[RPBE ΔSCF on r²SCAN+rVV10 geometries] uncovered (111) face of CoSi2 with a terminal silicon–cobalt–silicon trilayer, Se atom (in HSe; bonded to H, and to Si and Co of the surface) of reacted H2Se (split into HSe (on Co and Si) and H (on Co)), θ = 0.91 nm⁻² (remark: its lab check passed, but had no case like this; its calibration, in a metal, may not carry over; other products may be lower): core-level Se 3d5/2 binding energy (from the Fermi level, calibrated to one measured line) = 54.81 eV
[RPBE ΔSCF on r²SCAN+rVV10 geometries] bare (111)-oriented rhodium surface, Se atom (bonded to 3 Rh of the surface) of reacted H2Se (split into Se (on Rh) and 2 × H (on Rh)), θ = 1.01 nm⁻² (remark: its lab check passed, but had no case like this; its calibration, in a metal, may not carry over; other products may be lower): core-level Se 3d5/2 binding energy (from the Fermi level, calibrated to one measured line) = 53.99 eV
[r²SCAN ΔSCF on r²SCAN+rVV10 geometries] bare Ir(111), Se atom (bonded to 3 Ir of the surface) of reacted H2Se (split into Se (on Ir) and 2 × H (on Ir)), coverage 0.98 per nm² (remark: its lab check passed, but had no case like this; its calibration, in a metal, may not carry over; other products may be lower): core-level Se 3d5/2 binding energy (from the Fermi level, calibrated to one measured line) = 54.39 eV
[PBEsol ΔSCF on r²SCAN+rVV10 geometries] pristine p(2×2)-reconstructed Si(100) with buckled dimers, Se atom (in HSe; bonded to H, and to Si of the surface) of reacted H2Se (split into HSe (on Si) and H (on Si)), θ = 0.85 nm⁻² (remark: its lab check passed, but had no case like this; its calibration, in a metal, may not carry over; other products may be lower): core-level Se 3d5/2 binding energy (from the vacuum level of the adsorbate-free surface, calibrated to one measured line) = 59.29 eV